Relaxed structures from a DFT study of S at the Σ13 (31-40)[0001] symmetric tilt grain boundary in hcp Ru

They can include metastable forms and reference structures, such as a clean host or a free molecule. Learned potentials proposed many of the starting structures, and made any amorphous part.

A periodic cell (143 Ru and 1 S atoms), relaxed in r2SCAN with the first 24 atoms held:
144
Lattice="8.5247 0 0 4.2623 9.7498 0 0 0 23.9904" pbc="T T T"
Ru 3.197 2.252 0.565
Ru 7.459 2.252 0.565
Ru 5.328 8.077 0.669
Ru 9.591 8.077 0.669
Ru 7.459 9.561 0.87
Ru 11.722 9.561 0.87
Ru 5.328 5.434 0.982
Ru 9.591 5.434 0.982
Ru 3.197 6.902 1.822
Ru 7.459 6.902 1.822
Ru 5.328 2.799 1.96
Ru 9.591 2.799 1.96
Ru 5.328 7.674 22.031
Ru 9.591 7.674 22.031
Ru 3.197 2.027 22.169
Ru 7.459 2.027 22.169
Ru 1.066 0.559 23.008
Ru 5.328 0.559 23.008
Ru 3.197 4.686 23.12
Ru 7.459 4.686 23.12
Ru 5.328 3.202 23.321
Ru 9.591 3.202 23.321
Ru 3.197 7.127 23.426
Ru 7.459 7.127 23.426
Ru 3.196 4.313 2.214
Ru 7.46 4.312 2.215
Ru 1.066 0.192 2.475
Ru 5.328 0.193 2.475
Ru 3.197 1.634 3.036
Ru 7.461 1.635 3.036
Ru 5.328 7.283 3.23
Ru 9.592 7.284 3.231
Ru 7.459 8.793 3.568
Ru 11.723 8.795 3.566
Ru 5.329 4.68 3.738
Ru 9.592 4.681 3.74
Ru 3.199 6.144 4.314
Ru 7.46 6.147 4.314
Ru 1.066 2.047 4.526
Ru 5.326 2.046 4.523
Ru 7.46 3.55 4.852
Ru 3.196 3.55 4.857
Ru 5.333 9.186 5.068
Ru 9.587 9.185 5.066
Ru 3.195 0.919 5.615
Ru 7.458 0.919 5.62
Ru 5.333 6.547 5.811
Ru 9.591 6.551 5.806
Ru 7.461 8.055 6.163
Ru 11.728 8.058 6.157
Ru 5.327 3.941 6.362
Ru 9.592 3.943 6.37
Ru 3.195 5.426 6.913
Ru 7.467 5.415 6.904
Ru 1.067 1.312 7.124
Ru 5.319 1.317 7.125
Ru 3.195 2.818 7.466
Ru 7.456 2.818 7.456
Ru 9.599 8.466 7.647
Ru 5.336 8.46 7.663
Ru 3.198 0.177 8.249
Ru 7.448 0.18 8.174
Ru 5.331 5.789 8.392
Ru 9.591 5.805 8.414
Ru 3.198 7.311 8.707
Ru 7.499 7.305 8.722
Ru 5.311 3.228 8.954
Ru 9.593 3.218 8.956
Ru 7.463 4.647 9.521
Ru 3.195 4.695 9.529
Ru 1.044 0.535 9.76
Ru 5.295 0.514 9.754
Ru 3.176 2.056 10.044
Ru 7.434 2.059 10.013
Ru 5.438 7.632 10.136
Ru 9.562 7.752 10.159
Ru 7.467 9.188 11.024
Ru 5.298 5.077 11.144
Ru 9.622 5.075 11.131
Ru 7.471 6.51 11.336
Ru 3.176 6.683 11.316
S 3.978 9.062 11.314
Ru 5.337 2.593 11.417
Ru 9.548 2.622 11.43
Ru 5.397 7.427 12.581
Ru 9.549 7.494 12.57
Ru 3.186 1.69 12.666
Ru 7.418 1.685 12.697
Ru 5.286 0.146 12.9
Ru 1.084 0.217 12.941
Ru 7.462 4.303 12.988
Ru 3.193 4.355 12.974
Ru 5.311 2.866 13.816
Ru 9.597 2.852 13.823
Ru 7.475 6.941 13.985
Ru 3.191 6.956 13.963
Ru 5.323 5.435 14.231
Ru 9.597 5.435 14.23
Ru 7.477 9.563 14.507
Ru 11.71 9.571 14.519
Ru 5.331 8.121 15.042
Ru 9.604 8.109 15.052
Ru 3.197 2.469 15.237
Ru 7.456 2.474 15.239
Ru 1.063 0.965 15.594
Ru 5.325 0.968 15.584
Ru 3.198 5.073 15.758
Ru 7.461 5.065 15.76
Ru 5.328 3.596 16.329
Ru 9.59 3.598 16.324
Ru 7.46 7.702 16.538
Ru 11.728 7.7 16.535
Ru 5.33 6.197 16.867
Ru 9.59 6.196 16.871
Ru 3.198 0.564 17.083
Ru 7.458 0.565 17.09
Ru 5.329 8.83 17.627
Ru 9.59 8.827 17.625
Ru 3.196 3.195 17.82
Ru 7.46 3.192 17.824
Ru 1.067 1.689 18.185
Ru 5.327 1.689 18.183
Ru 3.199 5.803 18.377
Ru 7.459 5.803 18.379
Ru 5.329 4.319 18.921
Ru 9.592 4.321 18.921
Ru 7.46 8.434 19.138
Ru 11.723 8.435 19.136
Ru 5.329 6.93 19.466
Ru 9.592 6.931 19.465
Ru 3.197 1.282 19.677
Ru 7.46 1.283 19.676
Ru 5.329 9.563 20.254
Ru 9.591 9.564 20.253
Ru 3.197 3.924 20.42
Ru 7.46 3.923 20.42
Ru 1.066 2.416 20.76
Ru 5.328 2.417 20.759
Ru 3.198 6.515 20.954
Ru 7.46 6.515 20.954
Ru 5.329 5.071 21.514
Ru 9.59 5.071 21.515
Ru 7.461 9.19 21.778
Ru 11.722 9.189 21.779

A slab (143 Ru and 1 S atoms, net moment 2 μB), relaxed in r2SCAN with the first 24 atoms held:
144
Lattice="8.5247 0 0 4.2623 9.7498 0 0 0 35.93" pbc="T T F"
Ru 5.33 7.684 16.009
Ru 9.592 7.684 16.009
Ru 3.198 2.045 16.14
Ru 7.461 2.045 16.14
Ru 1.067 0.569 16.972
Ru 5.33 0.569 16.972
Ru 3.198 4.705 17.089
Ru 7.461 4.705 17.089
Ru 5.33 3.214 17.297
Ru 9.592 3.214 17.297
Ru 3.198 7.139 17.406
Ru 7.461 7.139 17.406
Ru 3.198 2.265 18.526
Ru 7.461 2.265 18.526
Ru 5.33 8.091 18.634
Ru 9.592 8.091 18.634
Ru 7.461 9.581 18.842
Ru 11.723 9.581 18.842
Ru 5.33 5.447 18.957
Ru 9.592 5.447 18.957
Ru 3.198 6.922 19.791
Ru 7.461 6.922 19.791
Ru 5.33 2.812 19.922
Ru 9.592 2.812 19.922
S 1.065 1.803 5.524
Ru 5.328 7.457 6.508
Ru 9.59 7.534 6.498
Ru 3.202 1.677 6.682
Ru 7.456 1.677 6.681
Ru 5.329 9.72 6.969
Ru 5.329 0.064 7.056
Ru 3.224 4.29 7.256
Ru 7.433 4.29 7.257
Ru 5.329 2.826 7.636
Ru 9.591 2.869 7.655
Ru 3.19 6.955 7.875
Ru 7.465 6.955 7.875
Ru 5.329 5.447 8.285
Ru 9.591 5.446 8.274
Ru 7.442 9.54 8.485
Ru 11.739 9.54 8.485
Ru 5.328 8.042 9.006
Ru 9.591 8.089 8.983
Ru 3.195 2.479 9.13
Ru 7.463 2.479 9.13
Ru 1.067 0.969 9.572
Ru 5.328 0.975 9.558
Ru 3.198 5.076 9.768
Ru 7.461 5.075 9.768
Ru 5.328 3.578 10.226
Ru 9.591 3.589 10.24
Ru 7.463 7.693 10.487
Ru 11.72 7.693 10.487
Ru 5.329 6.185 10.874
Ru 9.592 6.192 10.86
Ru 3.197 0.566 11.067
Ru 7.46 0.566 11.066
Ru 5.328 8.83 11.568
Ru 9.591 8.834 11.575
Ru 3.198 3.192 11.773
Ru 7.459 3.192 11.773
Ru 1.067 1.683 12.141
Ru 5.329 1.683 12.147
Ru 3.196 5.812 12.373
Ru 7.462 5.812 12.373
Ru 5.328 4.321 12.87
Ru 9.591 4.324 12.876
Ru 7.458 8.443 13.089
Ru 11.724 8.443 13.089
Ru 5.329 6.935 13.445
Ru 9.591 6.94 13.442
Ru 3.196 1.294 13.645
Ru 7.462 1.294 13.645
Ru 5.329 9.574 14.224
Ru 9.591 9.573 14.222
Ru 3.198 3.932 14.376
Ru 7.459 3.932 14.376
Ru 1.067 2.426 14.73
Ru 5.33 2.422 14.73
Ru 3.197 6.53 14.931
Ru 7.461 6.53 14.931
Ru 5.329 5.079 15.479
Ru 9.592 5.078 15.478
Ru 7.461 9.2 15.753
Ru 11.722 9.199 15.753
Ru 3.197 4.327 20.182
Ru 7.461 4.327 20.183
Ru 1.067 0.205 20.451
Ru 5.329 0.206 20.453
Ru 3.198 1.656 21
Ru 7.46 1.656 21
Ru 5.33 7.303 21.202
Ru 9.592 7.299 21.2
Ru 7.461 8.81 21.553
Ru 11.721 8.81 21.553
Ru 5.329 4.698 21.71
Ru 9.592 4.697 21.72
Ru 3.197 6.169 22.283
Ru 7.46 6.169 22.283
Ru 1.067 2.065 22.491
Ru 5.329 2.066 22.489
Ru 3.195 3.569 22.844
Ru 7.463 3.569 22.844
Ru 5.329 9.201 23.054
Ru 9.591 9.197 23.062
Ru 3.196 0.939 23.557
Ru 7.462 0.939 23.558
Ru 5.329 6.564 23.778
Ru 9.591 6.56 23.77
Ru 7.457 8.069 24.158
Ru 11.725 8.069 24.158
Ru 9.591 3.944 24.383
Ru 5.329 3.956 24.357
Ru 3.196 5.44 24.849
Ru 7.462 5.44 24.849
Ru 1.067 1.316 25.076
Ru 5.329 1.314 25.058
Ru 3.193 2.817 25.463
Ru 7.465 2.817 25.462
Ru 5.328 8.476 25.711
Ru 9.591 8.457 25.7
Ru 3.204 0.208 26.152
Ru 7.454 0.209 26.152
Ru 5.329 5.836 26.357
Ru 9.591 5.833 26.382
Ru 7.455 7.332 26.785
Ru 11.727 7.331 26.785
Ru 5.329 3.214 26.949
Ru 9.59 3.206 26.992
Ru 3.201 4.668 27.428
Ru 7.455 4.669 27.429
Ru 5.329 0.557 27.646
Ru 1.066 0.591 27.656
Ru 3.237 2.062 28.036
Ru 7.418 2.062 28.037
Ru 5.328 7.736 28.266
Ru 9.591 7.67 28.286
Ru 7.469 9.16 28.65
Ru 11.713 9.16 28.651
Ru 5.329 4.935 28.887
Ru 9.591 5.071 28.857
Ru 3.252 6.585 29.239
Ru 7.404 6.586 29.238
Ru 5.328 2.607 29.422

A slab (144 Ru atoms, net moment 1.2 μB), relaxed in r2SCAN with the first 24 atoms held:
144
Lattice="8.5247 0 0 4.2623 9.7498 0 0 0 35.93" pbc="T T F"
Ru 5.33 7.684 16.009
Ru 9.592 7.684 16.009
Ru 3.198 2.045 16.14
Ru 7.461 2.045 16.14
Ru 1.067 0.569 16.972
Ru 5.33 0.569 16.972
Ru 3.198 4.705 17.089
Ru 7.461 4.705 17.089
Ru 5.33 3.214 17.297
Ru 9.592 3.214 17.297
Ru 3.198 7.139 17.406
Ru 7.461 7.139 17.406
Ru 3.198 2.265 18.526
Ru 7.461 2.265 18.526
Ru 5.33 8.091 18.634
Ru 9.592 8.091 18.634
Ru 7.461 9.581 18.842
Ru 11.723 9.581 18.842
Ru 5.33 5.447 18.957
Ru 9.592 5.447 18.957
Ru 3.198 6.922 19.791
Ru 7.461 6.922 19.791
Ru 5.33 2.812 19.922
Ru 9.592 2.812 19.922
Ru 1.066 2.041 5.364
Ru 5.327 7.531 6.495
Ru 9.591 7.522 6.492
Ru 3.172 1.681 6.684
Ru 7.485 1.682 6.684
Ru 1.067 0.044 6.957
Ru 5.329 0.062 7.045
Ru 3.201 4.254 7.227
Ru 7.457 4.254 7.227
Ru 5.329 2.821 7.631
Ru 9.591 2.877 7.69
Ru 3.195 6.954 7.863
Ru 7.461 6.954 7.863
Ru 5.329 5.445 8.258
Ru 9.591 5.44 8.275
Ru 7.451 9.546 8.496
Ru 11.73 9.545 8.496
Ru 5.329 8.057 8.995
Ru 9.591 8.089 8.976
Ru 3.197 2.464 9.156
Ru 7.461 2.464 9.157
Ru 1.067 0.969 9.579
Ru 5.329 0.97 9.567
Ru 3.201 5.081 9.762
Ru 7.458 5.081 9.762
Ru 5.329 3.581 10.221
Ru 9.591 3.598 10.263
Ru 7.462 7.688 10.479
Ru 11.721 7.688 10.479
Ru 5.329 6.185 10.864
Ru 9.592 6.191 10.856
Ru 3.198 0.563 11.073
Ru 7.459 0.563 11.073
Ru 5.329 8.828 11.57
Ru 9.591 8.829 11.574
Ru 3.202 3.194 11.773
Ru 7.456 3.194 11.773
Ru 1.067 1.685 12.146
Ru 5.329 1.684 12.149
Ru 3.197 5.813 12.368
Ru 7.46 5.813 12.368
Ru 5.329 4.324 12.87
Ru 9.591 4.326 12.883
Ru 7.459 8.443 13.09
Ru 11.723 8.442 13.09
Ru 5.329 6.936 13.44
Ru 9.591 6.94 13.441
Ru 3.198 1.296 13.647
Ru 7.46 1.296 13.647
Ru 5.329 9.574 14.225
Ru 9.591 9.572 14.222
Ru 3.199 3.932 14.378
Ru 7.458 3.932 14.379
Ru 1.067 2.426 14.73
Ru 5.33 2.424 14.731
Ru 3.199 6.531 14.929
Ru 7.46 6.53 14.929
Ru 5.329 5.079 15.479
Ru 9.592 5.077 15.478
Ru 7.461 9.199 15.753
Ru 11.722 9.199 15.752
Ru 3.197 4.327 20.182
Ru 7.461 4.327 20.183
Ru 1.067 0.204 20.451
Ru 5.329 0.206 20.453
Ru 3.198 1.656 21
Ru 7.461 1.656 21
Ru 5.33 7.302 21.202
Ru 9.592 7.298 21.2
Ru 7.462 8.809 21.553
Ru 11.721 8.809 21.553
Ru 5.329 4.697 21.71
Ru 9.592 4.696 21.72
Ru 3.197 6.168 22.283
Ru 7.46 6.167 22.283
Ru 1.067 2.064 22.491
Ru 5.329 2.064 22.489
Ru 3.196 3.567 22.844
Ru 7.463 3.567 22.844
Ru 5.329 9.2 23.054
Ru 9.591 9.196 23.062
Ru 3.196 0.937 23.557
Ru 7.462 0.937 23.558
Ru 5.329 6.563 23.778
Ru 9.591 6.559 23.77
Ru 7.458 8.068 24.158
Ru 11.725 8.068 24.158
Ru 9.591 3.942 24.383
Ru 5.329 3.954 24.357
Ru 3.196 5.438 24.849
Ru 7.462 5.438 24.849
Ru 1.067 1.314 25.076
Ru 5.329 1.312 25.058
Ru 3.193 2.815 25.463
Ru 7.465 2.815 25.462
Ru 5.328 8.474 25.711
Ru 9.591 8.455 25.7
Ru 3.204 0.206 26.152
Ru 7.455 0.207 26.152
Ru 5.329 5.834 26.357
Ru 9.591 5.831 26.382
Ru 7.455 7.329 26.785
Ru 11.727 7.329 26.785
Ru 5.329 3.212 26.949
Ru 9.59 3.204 26.993
Ru 3.201 4.666 27.428
Ru 7.455 4.666 27.429
Ru 5.329 0.555 27.646
Ru 1.066 0.588 27.656
Ru 3.237 2.06 28.036
Ru 7.418 2.06 28.037
Ru 5.328 7.734 28.266
Ru 9.591 7.668 28.286
Ru 7.469 9.158 28.65
Ru 11.713 9.157 28.651
Ru 5.329 4.933 28.887
Ru 9.591 5.069 28.857
Ru 3.252 6.583 29.239
Ru 7.404 6.583 29.238
Ru 5.328 2.604 29.422

A slab (144 Ru and 1 S atoms, net moment 0.7 μB), relaxed in r2SCAN with the first 24 atoms held:
145
Lattice="8.5247 0 0 4.2623 9.7498 0 0 0 35.93" pbc="T T F"
Ru 5.33 7.684 16.009
Ru 9.592 7.684 16.009
Ru 3.198 2.045 16.14
Ru 7.461 2.045 16.14
Ru 1.067 0.569 16.972
Ru 5.33 0.569 16.972
Ru 3.198 4.705 17.089
Ru 7.461 4.705 17.089
Ru 5.33 3.214 17.297
Ru 9.592 3.214 17.297
Ru 3.198 7.139 17.406
Ru 7.461 7.139 17.406
Ru 3.198 2.265 18.526
Ru 7.461 2.265 18.526
Ru 5.33 8.091 18.634
Ru 9.592 8.091 18.634
Ru 7.461 9.581 18.842
Ru 11.723 9.581 18.842
Ru 5.33 5.447 18.957
Ru 9.592 5.447 18.957
Ru 3.198 6.922 19.791
Ru 7.461 6.922 19.791
Ru 5.33 2.812 19.922
Ru 9.592 2.812 19.922
Ru 5.328 7.522 6.499
Ru 9.591 7.522 6.499
Ru 3.197 1.688 6.7
Ru 7.46 1.688 6.7
Ru 1.067 0.05 7.06
Ru 5.329 0.05 7.06
Ru 3.198 4.258 7.247
Ru 7.46 4.258 7.247
Ru 5.329 2.834 7.649
Ru 9.591 2.834 7.649
Ru 3.196 6.953 7.862
Ru 7.459 6.953 7.862
Ru 5.329 5.445 8.272
Ru 9.592 5.445 8.272
Ru 7.46 9.542 8.494
Ru 11.722 9.542 8.494
Ru 5.329 8.072 8.981
Ru 9.591 8.072 8.981
Ru 3.198 2.462 9.142
Ru 7.46 2.462 9.142
Ru 1.067 0.969 9.569
Ru 5.329 0.969 9.569
Ru 3.198 5.079 9.764
Ru 7.461 5.079 9.764
Ru 5.329 3.585 10.224
Ru 9.591 3.585 10.224
Ru 7.46 7.689 10.482
Ru 11.723 7.689 10.482
Ru 5.329 6.185 10.864
Ru 9.592 6.185 10.864
Ru 3.198 0.563 11.078
Ru 7.46 0.563 11.078
Ru 5.329 8.827 11.578
Ru 9.591 8.827 11.578
Ru 3.198 3.193 11.771
Ru 7.46 3.193 11.771
Ru 1.067 1.683 12.152
Ru 5.329 1.683 12.152
Ru 3.198 5.81 12.367
Ru 7.46 5.81 12.367
Ru 5.329 4.322 12.872
Ru 9.591 4.322 12.872
Ru 7.46 8.441 13.09
Ru 11.722 8.441 13.09
Ru 5.329 6.936 13.441
Ru 9.592 6.936 13.441
Ru 3.198 1.294 13.648
Ru 7.46 1.294 13.648
Ru 5.329 9.572 14.221
Ru 9.592 9.572 14.222
Ru 3.198 3.932 14.377
Ru 7.46 3.932 14.377
Ru 1.067 2.425 14.729
Ru 5.33 2.425 14.73
Ru 3.198 6.528 14.931
Ru 7.46 6.527 14.93
Ru 5.329 5.077 15.479
Ru 9.592 5.077 15.479
Ru 7.46 9.199 15.752
Ru 11.723 9.199 15.752
Ru 3.198 4.327 20.177
Ru 7.46 4.327 20.177
Ru 1.067 0.206 20.453
Ru 5.329 0.205 20.454
Ru 3.199 1.657 21
Ru 7.46 1.657 21
Ru 5.33 7.299 21.201
Ru 9.592 7.302 21.201
Ru 7.459 8.808 21.555
Ru 11.723 8.808 21.556
Ru 5.329 4.699 21.71
Ru 9.591 4.7 21.706
Ru 3.196 6.17 22.286
Ru 7.462 6.17 22.286
Ru 1.067 2.062 22.486
Ru 5.329 2.066 22.489
Ru 3.196 3.569 22.842
Ru 7.462 3.569 22.842
Ru 5.329 9.197 23.061
Ru 9.591 9.2 23.055
Ru 3.2 0.938 23.558
Ru 7.458 0.937 23.558
Ru 5.33 6.559 23.784
Ru 9.592 6.559 23.791
Ru 7.459 8.068 24.159
Ru 11.723 8.068 24.159
Ru 5.329 3.96 24.356
Ru 9.591 3.956 24.363
Ru 3.197 5.441 24.864
Ru 7.46 5.441 24.865
Ru 1.067 1.311 25.057
Ru 5.33 1.318 25.07
Ru 3.2 2.818 25.444
Ru 7.458 2.818 25.444
Ru 5.329 8.453 25.705
Ru 9.591 8.463 25.691
Ru 3.199 0.2 26.163
Ru 7.46 0.201 26.163
Ru 5.329 5.849 26.373
Ru 9.591 5.843 26.359
Ru 7.464 7.353 26.802
Ru 11.72 7.354 26.802
Ru 5.328 3.214 26.948
Ru 9.591 3.167 26.925
Ru 3.18 4.665 27.447
Ru 7.476 4.665 27.447
Ru 1.067 0.573 27.646
Ru 5.329 0.571 27.657
Ru 3.203 2.079 28.056
Ru 7.453 2.079 28.056
Ru 5.329 7.701 28.296
Ru 9.591 7.744 28.277
Ru 7.432 9.165 28.674
Ru 11.749 9.165 28.674
Ru 5.329 4.939 28.875
Ru 9.591 4.845 28.963
Ru 3.202 6.552 29.249
Ru 7.456 6.552 29.25
Ru 9.591 2.581 29.422
Ru 5.329 2.659 29.434
S 9.591 6.678 30.408

A slab (144 Ru and 1 S atoms, net moment 2.1 μB), relaxed in r2SCAN with the first 24 atoms held:
145
Lattice="8.5247 0 0 4.2623 9.7498 0 0 0 35.93" pbc="T T F"
Ru 5.33 7.684 16.009
Ru 9.592 7.684 16.009
Ru 3.198 2.045 16.14
Ru 7.461 2.045 16.14
Ru 1.067 0.569 16.972
Ru 5.33 0.569 16.972
Ru 3.198 4.705 17.089
Ru 7.461 4.705 17.089
Ru 5.33 3.214 17.297
Ru 9.592 3.214 17.297
Ru 3.198 7.139 17.406
Ru 7.461 7.139 17.406
Ru 3.198 2.265 18.526
Ru 7.461 2.265 18.526
Ru 5.33 8.091 18.634
Ru 9.592 8.091 18.634
Ru 7.461 9.581 18.842
Ru 11.723 9.581 18.842
Ru 5.33 5.447 18.957
Ru 9.592 5.447 18.957
Ru 3.198 6.922 19.791
Ru 7.461 6.922 19.791
Ru 5.33 2.812 19.922
Ru 9.592 2.812 19.922
Ru 5.325 7.522 6.499
Ru 9.594 7.523 6.499
Ru 3.197 1.688 6.7
Ru 7.46 1.688 6.699
Ru 1.068 0.05 7.06
Ru 5.327 0.05 7.06
Ru 3.198 4.259 7.247
Ru 7.46 4.258 7.247
Ru 5.328 2.835 7.649
Ru 9.591 2.835 7.649
Ru 3.196 6.952 7.863
Ru 7.459 6.954 7.86
Ru 5.33 5.445 8.272
Ru 9.591 5.445 8.272
Ru 7.46 9.542 8.495
Ru 11.722 9.543 8.493
Ru 5.328 8.072 8.981
Ru 9.591 8.072 8.981
Ru 3.198 2.461 9.142
Ru 7.46 2.462 9.141
Ru 1.066 0.969 9.569
Ru 5.329 0.969 9.569
Ru 3.198 5.079 9.763
Ru 7.461 5.079 9.764
Ru 5.329 3.585 10.224
Ru 9.591 3.585 10.224
Ru 7.46 7.688 10.482
Ru 11.723 7.689 10.482
Ru 5.329 6.186 10.864
Ru 9.592 6.186 10.864
Ru 3.198 0.563 11.078
Ru 7.46 0.563 11.078
Ru 5.329 8.827 11.578
Ru 9.591 8.827 11.578
Ru 3.198 3.193 11.771
Ru 7.46 3.193 11.772
Ru 1.067 1.683 12.152
Ru 5.329 1.683 12.152
Ru 3.198 5.81 12.367
Ru 7.46 5.81 12.367
Ru 5.329 4.322 12.872
Ru 9.591 4.322 12.872
Ru 7.46 8.441 13.09
Ru 11.722 8.441 13.09
Ru 5.329 6.936 13.441
Ru 9.591 6.936 13.441
Ru 3.198 1.294 13.648
Ru 7.46 1.294 13.648
Ru 5.329 9.572 14.221
Ru 9.591 9.572 14.221
Ru 3.198 3.932 14.377
Ru 7.46 3.932 14.377
Ru 1.067 2.425 14.729
Ru 5.33 2.425 14.729
Ru 3.198 6.528 14.93
Ru 7.46 6.527 14.931
Ru 5.329 5.077 15.479
Ru 9.592 5.077 15.479
Ru 7.46 9.199 15.752
Ru 11.723 9.199 15.752
Ru 3.198 4.328 20.18
Ru 7.461 4.326 20.18
Ru 1.067 0.204 20.453
Ru 5.329 0.204 20.454
Ru 3.198 1.652 20.999
Ru 7.46 1.653 21
Ru 5.33 7.301 21.202
Ru 9.591 7.301 21.203
Ru 7.46 8.809 21.553
Ru 11.722 8.808 21.554
Ru 5.33 4.699 21.712
Ru 9.591 4.699 21.712
Ru 3.198 6.17 22.281
Ru 7.46 6.168 22.283
Ru 1.067 2.062 22.489
Ru 5.329 2.062 22.489
Ru 3.198 3.569 22.835
Ru 7.46 3.567 22.844
Ru 5.327 9.199 23.058
Ru 9.592 9.199 23.057
Ru 3.198 0.934 23.569
Ru 7.46 0.938 23.567
Ru 5.327 6.56 23.778
Ru 9.593 6.56 23.778
Ru 7.46 8.069 24.16
Ru 11.722 8.073 24.162
Ru 5.333 3.955 24.354
Ru 9.587 3.956 24.354
Ru 3.198 5.44 24.855
Ru 7.46 5.442 24.86
Ru 1.067 1.308 25.069
Ru 5.329 1.308 25.068
Ru 3.198 2.826 25.42
Ru 7.46 2.817 25.458
Ru 5.336 8.457 25.707
Ru 9.583 8.457 25.707
Ru 3.198 0.198 26.167
Ru 7.46 0.203 26.17
Ru 5.328 5.845 26.371
Ru 9.592 5.845 26.371
Ru 7.46 7.321 26.782
Ru 11.723 7.342 26.794
Ru 5.331 3.193 26.953
Ru 9.588 3.193 26.953
Ru 3.197 4.68 27.419
Ru 7.459 4.668 27.448
Ru 1.047 0.565 27.645
Ru 5.349 0.565 27.645
Ru 3.197 2.09 28.002
Ru 7.459 2.085 28.081
Ru 5.345 7.72 28.281
Ru 9.574 7.72 28.281
Ru 11.722 9.12 28.686
Ru 7.46 9.186 28.786
Ru 5.325 4.926 28.887
Ru 9.595 4.925 28.887
Ru 3.198 6.56 29.232
Ru 7.46 6.57 29.238
Ru 5.28 2.646 29.458
Ru 9.637 2.646 29.458
S 3.195 1.405 30.198
